Computed values

According to DFT (PBEsol), a (100)-oriented surface of TaGa2Al intermetallic in I4/mmm, no. 139 (3.8 Å film) (remark: doubtful) has a N(E) within ~0.2 eV of EF of 0.973 states/eV per atom.
According to DFT (r2SCAN), AgRu intermetallic in R-3m, no. 166 has a N(E) within ~0.2 eV of EF of 1.304 states/eV per atom and a mean Fermi speed of 3.744 10⁵ m/s.
At the hybrid DFT (HSE06) level, the (001) surface of Pd3AgZn in C2/m (7.0 Å film) shows a N(E) within ~0.2 eV of EF of 0.250 states/eV per atom.
At the DFT (PBEsol) level, the (110) surface of BaPt2Sb2 in C2/m (9.5 Å film) shows a N(E) within ~0.2 eV of EF of 0.527 states/eV per atom.
According to DFT (PBEsol), Ti3Ir2NiGa3 intermetallic in P-62m, no. 189 has a N(E) within ~0.2 eV of EF of 0.384 states/eV per atom, a Voigt–Reuss–Hill shear modulus of 93.11 GPa, a VRH-averaged elastic modulus E of 240.1 GPa, a second-order elastic constant C11 of 324.9 GPa, a second-order elastic constant C12 of 143.3 GPa and a second-order elastic constant C13 of 128.0 GPa.
According to rev-vdW-DF2, a (100) thin film of Ta3V2C5 (tantalum vanadium carbide) (about 9 Å thick ({211} on the underlying cubic axes), with W for the outermost Ta) has a N(E) within ~0.2 eV of EF of 0.446 states/eV per atom.
At the DFT (PBEsol) level, a (100)-oriented surface of PtNi3 intermetallic in I4/mmm, no. 139 (5.4 Å film) shows a N(E) within ~0.2 eV of EF of 1.583 states/eV per atom, an electron spin polarization in an energy window around EF of -64.34 % and a largest on-site spin moment of 0.837 μB.
According to v2-sregTM, a sheet of Zr3NbS8 in R-3m (2 layers) has a N(E) within ~0.2 eV of EF of 0.420 states/eV per atom.